With transition-state theory on HSE06-D3(BJ)//r²SCAN+rVV10 with a CCSD(T) cluster correction, we obtain for the etch step (*GeH)(*Si)2Si(OH) + HBr(g) → (*GeH)(*Si)2SiBr + H2O(g) (HBr replacing OH) on Si<sub>0.5</sub>Ge<sub>0.5</sub>(100) surface with OH on the Si atom and H on the Ge atom of every dimer, on alternating sides of the dimer row (Si site, nearest neighbors before the step: O 1.66 Å, Si 2.35 Å, Si 2.36 Å, Ge 2.47 Å, bond broken: 1.66 Å, cell area: 1.22 nm²) (remark: r2SCAN+rVV10 missed its lab check on barriers; one random arrangement of the alloy) a log10 of the rate of crossing the barrier in s⁻¹ (from the gas at 1 Torr, per free site, 25 °C) of -6.1, a log10 of the rate of crossing the barrier in s⁻¹ (from the gas at 1 Torr, per free site, 250 °C) of -2.5, a log10 of the rate of crossing the barrier in s⁻¹ (from the gas at 1 Torr, per free site, 600 °C) of -0.5, a log10 of the rate constant of crossing the barrier in s⁻¹ (from the adsorbed state, 25 °C) of -1.8, a log10 of the rate constant of crossing the barrier in s⁻¹ (from the adsorbed state, 250 °C) of 4.4 and a log10 of the rate constant of crossing the barrier in s⁻¹ (from the adsorbed state, 600 °C) of 7.6.

Calculations on the etch step CH3F(g) → CH3 (on 1 O) + F (on 2 Ga), with the surface's Ga-O parted (CH3F breaking its C-F bond) on bare β-Ga<sub>2</sub>O<sub>3</sub>(010) slab (cell area 1.37 nm²) with transition-state theory on RPBE//r²SCAN+rVV10 (remark: not checked against measurements; the surface is metastable, as it has a lower form) yield a log10 of the rate of crossing the barrier in s⁻¹ (from the gas at 1 Torr, per free site, 250 °C) of -10.7, a log10 of the rate of crossing the barrier in s⁻¹ (from the gas at 1 Torr, per free site, 600 °C) of -5.5, a log10 of the rate constant of crossing the barrier in s⁻¹ (from the adsorbed state, 25 °C) of -12.0 and a log10 of the rate constant of crossing the barrier in s⁻¹ (from the adsorbed state, 250 °C) of -1.8.

With transition-state theory on HSE06-D3(BJ)//r²SCAN+rVV10, we obtain for the reaction SiH3Cl(g) → SiH2Cl* + H* (dissociative adsorption) at neighbouring atoms of two dimers in one row (bare Si and bare Si) on otherwise H-covered Si(001)-2×1 (2.36 nm² cell) (remark: r2SCAN+rVV10 missed its lab check on barriers; a barrierless path may exist) a log10 of the rate of crossing the barrier in s⁻¹ (from the gas at 1 Torr, per free site, 1000 °C) of 4.4.

With transition-state theory on HSE06-D3(BJ)//r²SCAN+rVV10, we obtain for the reaction O-H* + SiH2Cl2 → O-SiH2Cl* + HCl (first ligand exchange) on hydroxylated wurtzite-structure ZnO(10-10) slab with 3.0 on-top OH, 3.0 bridging OH and 3.0 H<sub>2</sub>O per nm² (1.34 nm² supercell) (remark: r2SCAN+rVV10 missed its lab check on barriers; a higher saddle may lie on the way) a log10 of the rate of crossing the barrier in s⁻¹ (from the gas at 1 Torr, per free site, 200 °C) of 2.9, a log10 of the rate of crossing the barrier in s⁻¹ (from the gas at 1 Torr, per free site, 300 °C) of 2.7, a log10 of the rate of crossing the barrier in s⁻¹ (from the gas at 1 Torr, per free site, 400 °C) of 2.5, a log10 of the rate constant of crossing the barrier in s⁻¹ (from the adsorbed state, 100 °C) of 1.5, a log10 of the rate constant of crossing the barrier in s⁻¹ (from the adsorbed state, 200 °C) of 4.0 and a log10 of the rate constant of crossing the barrier in s⁻¹ (from the adsorbed state, 300 °C) of 5.6.

With transition-state theory on HSE06-D3(BJ)//r²SCAN+rVV10 with a ωB97M-V cluster correction, we obtain for the reaction N-AlMe(NH2)* + NH3 → N-Al(NH2)2* + CH4 (co-reactant's ligand exchange; following N-H* + AlMe3 → N-AlMe2* + CH4 and then N-AlMe2* + NH3 → N-AlMe(NH2)* + CH4; the grafted Al is bonded to one N and two NH2 of the surface) on β-Si<sub>3</sub>N<sub>4</sub>(0001) surface with 6.0 NH<sub>2</sub>/nm² and 6.0 NH/nm² (cell area 1.50 nm²) (remark: r2SCAN+rVV10 missed its lab check on barriers) a log10 of the rate of crossing the barrier in s⁻¹ (from the gas at 1 Torr, per free site, 100 °C) of -15.6, a log10 of the rate of crossing the barrier in s⁻¹ (from the gas at 1 Torr, per free site, 200 °C) of -11.7, a log10 of the rate of crossing the barrier in s⁻¹ (from the gas at 1 Torr, per free site, 300 °C) of -9.1, a log10 of the rate of crossing the barrier in s⁻¹ (from the gas at 1 Torr, per free site, 400 °C) of -7.3, a log10 of the rate constant of crossing the barrier in s⁻¹ (from the adsorbed state, 100 °C) of -11.3 and a log10 of the rate constant of crossing the barrier in s⁻¹ (from the adsorbed state, 200 °C) of -6.4.

Calculations on the reaction N2H4 → NHNH2* + H* (dissociative adsorption) on clean (100) surface of Cu (1.01 nm² supercell) with transition-state theory on RPBE//r²SCAN+rVV10 (remark: r2SCAN+rVV10 missed its lab check on barriers) yield a log10 of the rate of crossing the barrier in s⁻¹ (from the gas at 1 Torr, per free site, 200 °C) of -7.8, a log10 of the rate of crossing the barrier in s⁻¹ (from the gas at 1 Torr, per free site, 300 °C) of -6.2, a log10 of the rate of crossing the barrier in s⁻¹ (from the gas at 1 Torr, per free site, 400 °C) of -5.1, a log10 of the rate constant of crossing the barrier in s⁻¹ (from the adsorbed state, 100 °C) of -0.3 and a log10 of the rate constant of crossing the barrier in s⁻¹ (from the adsorbed state, 200 °C) of 2.5.

Calculations on the reaction H2S → SH* + H* (dissociative adsorption) on bare GaAs film surface, (110) orientation (1.35 nm² supercell) with transition-state theory on r²SCAN+rVV10 (remark: this method missed its lab check on barriers) yield a log10 of the rate of crossing the barrier in s⁻¹ (from the gas at 1 Torr, per free site, 200 °C) of 1.0, a log10 of the rate of crossing the barrier in s⁻¹ (from the gas at 1 Torr, per free site, 300 °C) of 1.2, a log10 of the rate of crossing the barrier in s⁻¹ (from the gas at 1 Torr, per free site, 400 °C) of 1.4, a log10 of the rate constant of crossing the barrier in s⁻¹ (from the adsorbed state, 100 °C) of 0.7, a log10 of the rate constant of crossing the barrier in s⁻¹ (from the adsorbed state, 200 °C) of 3.3 and a log10 of the rate constant of crossing the barrier in s⁻¹ (from the adsorbed state, 300 °C) of 4.9.

Calculations on the ligand transfer F* + GaCl3 → Cl* + GaFCl2, which hands Cl to a top Si atom (originally bonded to 3 O and 1 F) on α-cristobalite SiO<sub>2</sub>(101) with 4.9 F atoms per nm² (1.63 nm² supercell) with transition-state theory on HSE06-D3(BJ)//r²SCAN+rVV10 (remark: r2SCAN+rVV10 missed its lab check on barriers; a higher saddle may lie on the way; the products lie above the transition state) yield a log10 of the rate of crossing the barrier in s⁻¹ (from the gas at 1 Torr, per free site, 150 °C) of -8.5, a log10 of the rate of crossing the barrier in s⁻¹ (from the gas at 1 Torr, per free site, 250 °C) of -6.7, a log10 of the rate of crossing the barrier in s⁻¹ (from the gas at 1 Torr, per free site, 350 °C) of -5.5, a log10 of the rate constant of crossing the barrier in s⁻¹ (from the adsorbed state, 150 °C) of -2.9, a log10 of the rate constant of crossing the barrier in s⁻¹ (from the adsorbed state, 250 °C) of 0.0 and a log10 of the rate constant of crossing the barrier in s⁻¹ (from the adsorbed state, 350 °C) of 1.9.

Calculations on the reaction O-H* + VCl4 → O-VCl3* + HCl (first ligand exchange) on hydroxylated α-Al<sub>2</sub>O<sub>3</sub>(0001) surface (15.3 bridging OH nm⁻²) (1.37 nm² supercell) with transition-state theory on rev-vdW-DF2//r²SCAN+rVV10 (remark: r2SCAN+rVV10 missed its lab check on barriers; other bonds change too) yield a log10 of the rate of crossing the barrier in s⁻¹ (from the gas at 1 Torr, per free site, 400 °C) of 3.3, a log10 of the rate constant of crossing the barrier in s⁻¹ (from the adsorbed state, 100 °C) of -2.0, a log10 of the rate constant of crossing the barrier in s⁻¹ (from the adsorbed state, 200 °C) of 1.1, a log10 of the rate constant of crossing the barrier in s⁻¹ (from the adsorbed state, 300 °C) of 3.2 and a log10 of the rate constant of crossing the barrier in s⁻¹ (from the adsorbed state, 400 °C) of 4.7.

With transition-state theory on RPBE//r²SCAN+rVV10, we obtain for the reaction H2S(g) → SH* + H* (dissociative adsorption; SH goes to the Ga atom and H to the P atom) at two bonded surface atoms (bare Ga and bare P) on clean GaP(110) surface (cell area 1.25 nm²) (remark: r2SCAN+rVV10 missed its lab check on barriers) a log10 of the rate of crossing the barrier in s⁻¹ (from the gas at 1 Torr, per free site, 400 °C) of -1.4, a log10 of the rate of crossing the barrier in s⁻¹ (from the gas at 1 Torr, per free site, 550 °C) of -0.7, a log10 of the rate of crossing the barrier in s⁻¹ (from the gas at 1 Torr, per free site, 700 °C) of -0.2, a log10 of the rate constant of crossing the barrier in s⁻¹ (from the adsorbed state, 400 °C) of 7.3, a log10 of the rate constant of crossing the barrier in s⁻¹ (from the adsorbed state, 550 °C) of 8.4 and a log10 of the rate constant of crossing the barrier in s⁻¹ (from the adsorbed state, 700 °C) of 9.1.

Calculations on the reaction AsH3(g) → AsH2* + H* (dissociative adsorption; AsH2 goes to the Ge atom and H to the P atom) at the two atoms of one dimer (bare Ge and bare P) on adsorbate-free Ge(001)-(2×1) (2.56 nm² supercell) with transition-state theory on rev-vdW-DF2//r²SCAN+rVV10 (remark: r2SCAN+rVV10 missed its lab check on barriers) yield a log10 of the rate of crossing the barrier in s⁻¹ (from the gas at 1 Torr, per free site, 300 °C) of 1.1, a log10 of the rate of crossing the barrier in s⁻¹ (from the gas at 1 Torr, per free site, 400 °C) of 1.3 and a log10 of the rate of crossing the barrier in s⁻¹ (from the gas at 1 Torr, per free site, 500 °C) of 1.5.

Calculations on the reaction SbH3(g) → SbH2* + H* (dissociative adsorption) at the two atoms of one dimer (bare Ge and bare Ge) on adsorbate-free Ge(001)-(2×1) (2.56 nm² supercell) with transition-state theory on r²SCAN+rVV10 (remark: this method missed its lab check on barriers; a barrierless path may exist) yield a log10 of the rate of crossing the barrier in s⁻¹ (from the gas at 1 Torr, per free site, 300 °C) of 3.8, a log10 of the rate of crossing the barrier in s⁻¹ (from the gas at 1 Torr, per free site, 400 °C) of 3.6, a log10 of the rate of crossing the barrier in s⁻¹ (from the gas at 1 Torr, per free site, 500 °C) of 3.5, a log10 of the rate constant of crossing the barrier in s⁻¹ (from the adsorbed state, 300 °C) of 7.3, a log10 of the rate constant of crossing the barrier in s⁻¹ (from the adsorbed state, 400 °C) of 8.0 and a log10 of the rate constant of crossing the barrier in s⁻¹ (from the adsorbed state, 500 °C) of 8.6.

Calculations on the reaction SiH3CH3(g) → SiH2CH3* + H* (dissociative adsorption) at the two atoms of one dimer (bare Si and bare Si) on otherwise H-covered 3C-SiC(001)-2×1 (1.52 nm² supercell) with transition-state theory on r²SCAN+rVV10 (remark: this method missed its lab check on barriers) yield a log10 of the rate of crossing the barrier in s⁻¹ (from the gas at 1 Torr, per free site, 1100 °C) of 3.4, a log10 of the rate of crossing the barrier in s⁻¹ (from the gas at 1 Torr, per free site, 1350 °C) of 3.2, a log10 of the rate of crossing the barrier in s⁻¹ (from the gas at 1 Torr, per free site, 1600 °C) of 3.1, a log10 of the rate constant of crossing the barrier in s⁻¹ (from the adsorbed state, 1100 °C) of 12.0, a log10 of the rate constant of crossing the barrier in s⁻¹ (from the adsorbed state, 1350 °C) of 12.1 and a log10 of the rate constant of crossing the barrier in s⁻¹ (from the adsorbed state, 1600 °C) of 12.2.

Calculations on the reaction CBr4(g) → CBr3* + Br* (dissociative adsorption; CBr3 goes to the P atom and Br to the In atom) at two bonded surface atoms (bare In and bare P) on bare InP(111)A(2×2) slab (1.80 nm² supercell) with transition-state theory on rev-vdW-DF2//r²SCAN+rVV10 (remark: r2SCAN+rVV10 missed its lab check on barriers; a spin crossing wasn't calculated) yield a log10 of the rate of crossing the barrier in s⁻¹ (from the gas at 1 Torr, per free site, 400 °C) of 3.0, a log10 of the rate of crossing the barrier in s⁻¹ (from the gas at 1 Torr, per free site, 550 °C) of 2.8, a log10 of the rate of crossing the barrier in s⁻¹ (from the gas at 1 Torr, per free site, 700 °C) of 2.8, a log10 of the rate constant of crossing the barrier in s⁻¹ (from the adsorbed state, 400 °C) of 11.2, a log10 of the rate constant of crossing the barrier in s⁻¹ (from the adsorbed state, 550 °C) of 11.6 and a log10 of the rate constant of crossing the barrier in s⁻¹ (from the adsorbed state, 700 °C) of 11.8.

Calculations on the ligand transfer F* + GeCl4 → Cl* + GeFCl3, which hands Cl to a top Zn atom (originally bonded to 5 F) on ZnF<sub>2</sub> surface with (110) orientation (1.65 nm² supercell) with transition-state theory on RPBE//r²SCAN+rVV10 (remark: r2SCAN+rVV10 missed its lab check on barriers) yield a log10 of the rate of crossing the barrier in s⁻¹ (from the gas at 1 Torr, per free site, 150 °C) of -11.0, a log10 of the rate of crossing the barrier in s⁻¹ (from the gas at 1 Torr, per free site, 250 °C) of -8.8 and a log10 of the rate of crossing the barrier in s⁻¹ (from the gas at 1 Torr, per free site, 350 °C) of -7.2.

With transition-state theory on rev-vdW-DF2//r²SCAN+rVV10, we obtain for the reaction N-GaMe2* + N → N-GaMe(CH2)* + NH (hydrogen abstraction by a radical; following N-H* + GaMe3 → N-GaMe2* + CH4; the grafted Ga is bonded to one N and one NH2 of the surface) on GaN(10-10) surface with one NH<sub>2</sub> bonded to each topmost Ga atom and one H to each topmost N atom (cell area 0.99 nm²) (remark: not checked against measurements; the products lie above the transition state) a log10 of the rate of crossing the barrier in s⁻¹ (from the gas at 1 Torr, per free site, 100 °C) of -0.4, a log10 of the rate of crossing the barrier in s⁻¹ (from the gas at 1 Torr, per free site, 200 °C) of 0.7, a log10 of the rate of crossing the barrier in s⁻¹ (from the gas at 1 Torr, per free site, 300 °C) of 1.5 and a log10 of the rate of crossing the barrier in s⁻¹ (from the gas at 1 Torr, per free site, 400 °C) of 2.1.

With transition-state theory on r²SCAN+rVV10, we obtain for the reaction SiH2Cl2(g) → SiH2Cl* + Cl* (dissociative adsorption) at the two atoms of one dimer (bare Ge and bare Ge) on otherwise H-terminated Ge<sub>0.875</sub>Sn<sub>0.125</sub>(001)-(2×1), coherently strained to Ge (−1.9% strain) (2.56 nm² supercell) (remark: this method missed its lab check on barriers; one random arrangement of the alloy) a log10 of the rate of crossing the barrier in s⁻¹ (from the gas at 1 Torr, per free site, 300 °C) of 0.3, a log10 of the rate of crossing the barrier in s⁻¹ (from the gas at 1 Torr, per free site, 400 °C) of 0.4, a log10 of the rate of crossing the barrier in s⁻¹ (from the gas at 1 Torr, per free site, 500 °C) of 0.6, a log10 of the rate constant of crossing the barrier in s⁻¹ (from the adsorbed state, 300 °C) of 7.6, a log10 of the rate constant of crossing the barrier in s⁻¹ (from the adsorbed state, 400 °C) of 8.2 and a log10 of the rate constant of crossing the barrier in s⁻¹ (from the adsorbed state, 500 °C) of 8.6.

With transition-state theory on HSE06-D3(BJ)//r²SCAN+rVV10, we obtain for the reaction H2(g) + Cl* → H* + HCl(g) (exchange with a surface group; the molecule's H atom bonds to the surface group's Cl atom, and the rest of the molecule stays on the surface) at a surface In atom on otherwise clean InSb(110) (a neighbouring Sb bears H, 1.80 nm² cell) (remark: not checked against measurements; the products lie above the transition state) a log10 of the rate of crossing the barrier in s⁻¹ (from the gas at 1 Torr, per free site, 300 °C) of -3.8, a log10 of the rate of crossing the barrier in s⁻¹ (from the gas at 1 Torr, per free site, 400 °C) of -2.6 and a log10 of the rate of crossing the barrier in s⁻¹ (from the gas at 1 Torr, per free site, 500 °C) of -1.8.

With transition-state theory on ωB97M-V//r²SCAN+rVV10, we obtain for the reaction Co(CO)3(NO) → Co(CO)2(NO)* + CO (neutral ligand's displacement) on hydroxylated monoclinic HfO2(-111), with 2.3 terminal OH and 2.3 bridging OH per nm² (1.31 nm² cell) (remark: not checked against measurements; a higher saddle may lie on the way; its electronic state is in doubt; the products lie above the transition state) a log10 of the rate of crossing the barrier in s⁻¹ (from the gas at 1 Torr, per free site, 100 °C) of 1.7, a log10 of the rate of crossing the barrier in s⁻¹ (from the gas at 1 Torr, per free site, 200 °C) of 1.5, a log10 of the rate of crossing the barrier in s⁻¹ (from the gas at 1 Torr, per free site, 300 °C) of 1.4 and a log10 of the rate of crossing the barrier in s⁻¹ (from the gas at 1 Torr, per free site, 400 °C) of 1.3.

Calculations on the reaction H2S(g) → SH* + H* (dissociative adsorption) at the two atoms of one dimer (bare As and bare As) on clean β2(2×4) reconstruction of InAs(001) (first-layer dimer, supercell area 2.96 nm²) with transition-state theory on RPBE//r²SCAN+rVV10 (remark: r2SCAN+rVV10 missed its lab check on barriers; the saddle may be that of another motion) yield a log10 of the rate of crossing the barrier in s⁻¹ (from the gas at 1 Torr, per free site, 400 °C) of -5.4, a log10 of the rate of crossing the barrier in s⁻¹ (from the gas at 1 Torr, per free site, 550 °C) of -4.0, a log10 of the rate of crossing the barrier in s⁻¹ (from the gas at 1 Torr, per free site, 700 °C) of -2.9, a log10 of the rate constant of crossing the barrier in s⁻¹ (from an intermediate, 400 °C) of 2.7, a log10 of the rate constant of crossing the barrier in s⁻¹ (from an intermediate, 550 °C) of 4.5 and a log10 of the rate constant of crossing the barrier in s⁻¹ (from an intermediate, 700 °C) of 5.7.